formula; symmetry; case; theory; result
MnFeSi2; P21, #4; double counting: fixed, bands: r2scan, kelvin: 600; r²SCAN+DMFT at 600 K with a fixed double counting, paramagnetic; "paramagnetic DMFT band gap 0.0 eV; largest long-time local moment (z component, paramagnetic DMFT) 0.49 μB; maximum root-mean-square z component of the instantaneous local moment in DMFT 1.85 μB"
Ti2MoCo4Al; P4/mmm, #123; double counting: fixed, bands: pbesol, kelvin: 600; PBEsol+DMFT at 600 K with a fixed double counting, paramagnetic; "paramagnetic DMFT band gap 0.0 eV; ratio of the DMFT effective mass to the band mass 1.85; linear specific-heat coefficient γ (DMFT, per f.u.) 63.1 mJ/(mol K²); largest long-time local moment (z component, paramagnetic DMFT) 0.60 μB; maximum root-mean-square z component of the instantaneous local moment in DMFT 1.82 μB"
NiPd5In2; P4/nmm; -; PBEsol+DMFT at 600 K with a fixed double counting, paramagnetic; paramagnetic DMFT band gap 0.0 eV
Li6Ni2CuN3; P-31m, #162; -; r²SCAN+DMFT at 600 K with a fixed double counting, paramagnetic; "paramagnetic DMFT band gap 0.0 eV; maximum root-mean-square z component of the instantaneous local moment in DMFT 1.06 μB; largest long-time local moment (z component, paramagnetic DMFT) 0.22 μB"